Calculated properties

LuRuGe in P-62m by r²SCAN -> shear modulus 86 GPa, Young's modulus 216 GPa
tetragonal tungstia in No. 129 by r²SCAN -> shear modulus 98 GPa, Young's modulus 245 GPa
tetragonal Sc4CSb2 in No. 139, nonmagnetic calculation by r²SCAN -> shear modulus 48 GPa, Young's modulus 121 GPa
cubic CsTlF3 in No. 225 by r²SCAN -> shear modulus 12 GPa, Young's modulus 33 GPa
cubic MgAuSb in No. 216 by r²SCAN -> shear modulus 28 GPa, Young's modulus 76 GPa
triclinic TlC4O2F2 in No. 2 by r²SCAN+rVV10 -> shear modulus 11 GPa, Young's modulus 29 GPa
cubic WOs2Be in No. 225 by r²SCAN -> shear modulus 149 GPa, Young's modulus 387 GPa
Ta5W2Re2Sn in R-3m by r²SCAN -> shear modulus 115 GPa, Young's modulus 300 GPa
hexagonal U2Ti in No. 191 by r²SCAN -> shear modulus 138.2 GPa, Young's modulus 311 GPa
tetragonal Ba3Pd2O7 in No. 139 by r²SCAN -> shear modulus 55 GPa, Young's modulus 144 GPa
tetragonal SrFe2P2 in No. 139 by r²SCAN -> shear modulus 44 GPa, Young's modulus 108 GPa
Ta5VIrAu in Pmm2 by r²SCAN -> shear modulus 110 GPa, Young's modulus 285 GPa
tetragonal thorium oxide telluride (ThOTe) in No. 129 by r²SCAN+rVV10 -> shear modulus 55 GPa, Young's modulus 135 GPa
layered LiRhO2 in No. 166 by r²SCAN+rVV10 -> shear modulus 61.1 GPa, Young's modulus 160 GPa
monoclinic caesium nitrite (CsNO2) in No. 4 by r²SCAN+rVV10 -> shear modulus 9 GPa, Young's modulus 23 GPa
TiNbIn2 in P4/mmm by r²SCAN -> shear modulus 59 GPa, Young's modulus 153 GPa